With TASK, we obtain for LiYPtSi (F-43m) an electron effective mass of 0.48 m_e. With SG4, we obtain for Y2Si3N6 (C2/m) an electron effective mass of 0.80 m_e. Calculations on monoclinic Na3Fr2I2Br3 (C2/m) with r²SCAN yield an electron effective mass of 0.33 m_e. Calculations on YAgS2 (C2) with EV93 yield an electron effective mass of 0.55 m_e. With r²SCAN, we obtain for rhombohedral LiBa2O2Br (R-3m) an electron effective mass of 0.51 m_e. With r²SCAN, we obtain for tetragonal ordered Ga0.8Al0.2As (I-4m2) an electron effective mass of 0.07 m_e. With r²SCAN, we obtain for cubic ordered Ba0.75Ca0.25Se (Pm-3m) an electron effective mass of 0.42 m_e. With vdW-DF, we obtain for tetragonal GaCuCl4 (I-4) (remark: doubtful: it relaxed to a cell whose proportions differ from the given one's by over 8%) an electron effective mass of 0.67 m_e. Calculations on monoclinic Cs3BS2O (Pm) with r²SCAN yield an electron effective mass of 0.73 m_e. With TM, we obtain for monoclinic BiCdSbF8 (Cm) an electron effective mass of 1.17 m_e. Calculations on tetragonal ZnKRbO2 (I4mm) with PBEsol yield an electron effective mass of 0.56 m_e. With r²SCAN, we obtain for half-Heusler CoTiAs (F-43m) an electron effective mass of 2.61 m_e. Calculations on Cu2CdSiSTeSe2 (Cm) with optB86b-vdW yield an electron effective mass of 0.09 m_e. With r2SCAN+D3(BJ)-ATM, we obtain for YLuVAsO8 (I-4m2) an electron effective mass of 2.14 m_e. With r2SCAN+rVV10, we obtain for hexagonal SnCdSSe (P-6m2) (remark: doubtful: the gap is so narrow that the bands may be inverted) an electron effective mass of 0.10 m_e. With MGGAC, we obtain for monoclinic Au2ThCs2Se4 (C2/m) an electron effective mass of 0.79 m_e.